Relaxed structures from a DFT study of the recoil ejection of ZnF from the surface of initially bare wurtzite ZnO(10-10), then modified (O replaced by 2 F: 6.0 per nm²); 2 Zn-F and 1 F-Zn bonds to the surface and whose Zn lies 0.75 Å below the highest atom

They can include metastable forms, forms that only their symmetry keeps from distorting, and reference structures, such as a clean host or a free molecule. Many lattices were held, and may come from another functional. Learned potentials proposed many of the starting structures, and made any amorphous part.

A slab (16 F, 56 O and 64 Zn atoms), relaxed in r2SCAN with the first 64 atoms held:
136
Lattice="12.9027 0 0 0 10.3924 0 0 0 26" pbc="T T F"
O 1.611 1.972 2
O 4.837 1.972 2
O 8.062 1.972 2
O 11.288 1.972 2
O 1.611 7.168 2
O 4.837 7.168 2
O 8.062 7.168 2
O 11.288 7.168 2
Zn 1.607 0.163 2.344
Zn 4.833 0.163 2.344
Zn 8.059 0.163 2.344
Zn 11.284 0.163 2.344
Zn 1.607 5.359 2.344
Zn 4.833 5.359 2.344
Zn 8.059 5.359 2.344
Zn 11.284 5.359 2.344
Zn 3.224 2.578 2.815
Zn 6.45 2.578 2.815
Zn 9.675 2.578 2.815
Zn 12.901 2.578 2.815
Zn 3.224 7.774 2.815
Zn 6.45 7.774 2.815
Zn 9.675 7.774 2.815
Zn 12.901 7.774 2.815
O 3.22 4.541 2.964
O 6.446 4.541 2.964
O 9.671 4.541 2.964
O 12.897 4.541 2.964
O 3.22 9.737 2.964
O 6.446 9.737 2.964
O 9.671 9.737 2.964
O 12.897 9.737 2.964
O 0.003 1.941 4.765
O 3.228 1.941 4.765
O 6.454 1.941 4.765
O 9.68 1.941 4.765
O 0.003 7.137 4.765
O 3.228 7.137 4.765
O 6.454 7.137 4.765
O 9.68 7.137 4.765
Zn -0.001 5.179 4.878
Zn 3.225 5.179 4.878
Zn 6.45 5.179 4.878
Zn 9.676 5.179 4.878
Zn -0.001 10.376 4.878
Zn 3.225 10.376 4.878
Zn 6.45 10.376 4.878
Zn 9.676 10.376 4.878
Zn 1.616 2.556 5.675
Zn 4.841 2.556 5.675
Zn 8.067 2.556 5.675
Zn 11.293 2.556 5.675
Zn 1.616 7.752 5.675
Zn 4.841 7.752 5.675
Zn 8.067 7.752 5.675
Zn 11.293 7.752 5.675
O 1.612 4.53 5.758
O 4.838 4.53 5.758
O 8.064 4.53 5.758
O 11.289 4.53 5.758
O 1.612 9.726 5.758
O 4.838 9.726 5.758
O 8.064 9.726 5.758
O 11.289 9.726 5.758
O 1.613 1.935 7.561
O 4.839 1.935 7.561
O 8.065 1.935 7.561
O 11.29 1.935 7.561
Zn 1.613 5.196 7.615
Zn 4.839 5.196 7.615
Zn 8.065 5.196 7.615
Zn 11.29 5.196 7.615
O 1.613 7.159 7.59
O 4.839 7.159 7.59
O 8.065 7.159 7.59
O 11.29 7.159 7.59
Zn 1.614 10.353 7.631
Zn 4.839 10.353 7.631
Zn 8.065 10.353 7.631
Zn 11.291 10.353 7.631
Zn 0 2.587 8.453
Zn 3.226 2.587 8.453
Zn 6.452 2.587 8.453
Zn 9.677 2.587 8.453
O 0.001 4.541 8.559
O 3.227 4.541 8.559
O 6.452 4.541 8.559
O 9.678 4.542 8.559
Zn 0 7.775 8.554
Zn 3.226 7.775 8.554
Zn 6.452 7.775 8.554
Zn 9.677 7.775 8.554
O 0.001 9.745 8.57
O 3.227 9.745 8.57
O 6.452 9.746 8.57
O 9.678 9.746 8.57
F 0.003 1.923 10.269
F 3.229 1.923 10.269
F 6.455 1.923 10.269
F 9.68 1.923 10.269
Zn 0.001 5.085 10.433
Zn 3.226 5.085 10.433
Zn 6.452 5.085 10.433
Zn 9.678 5.085 10.433
O 0.001 7.063 10.407
O 3.226 7.063 10.407
O 6.452 7.063 10.407
O 9.678 7.063 10.407
Zn 0 10.382 10.454
Zn 3.226 10.382 10.455
Zn 6.452 10.382 10.454
Zn 9.677 10.382 10.454
Zn 1.613 7.691 11.302
Zn 4.839 7.691 11.302
Zn 8.064 7.691 11.302
Zn 11.29 7.691 11.302
O 1.613 9.723 11.318
O 4.839 9.723 11.318
O 8.065 9.723 11.318
O 11.29 9.723 11.318
F 1.614 4.646 11.359
F 4.84 4.645 11.358
F 8.065 4.647 11.359
F 11.291 4.645 11.358
F 1.62 7.775 13.231
F 4.845 7.775 13.231
F 8.07 7.775 13.231
F 11.297 7.775 13.231
Zn 1.614 9.725 13.282
Zn 4.839 9.725 13.282
Zn 8.065 9.725 13.282
Zn 11.291 9.725 13.282
F 0.001 0 14.032
F 3.227 0 14.032
F 6.453 0 14.032
F 9.678 0 14.032
